Calculated properties

When Fe2Ti3O8 in P43212 is calculated with r²SCAN+U, the modulus of rigidity (G) is 34 GPa and the E is 93 GPa.
When a (213̄0)-oriented HfCo₃B₂ surface in P6/mmm, hexagonal (without spin polarization) is calculated with DFT (r2SCAN), the γ_surf is 3.2 J/m^2.